Na2GeS3 (P21/c) / r2SCAN / computed least direct gap 3.05 eV
In5Sn6 (C2/m), (011) face / RPBE / surface energy 0.23 J/m²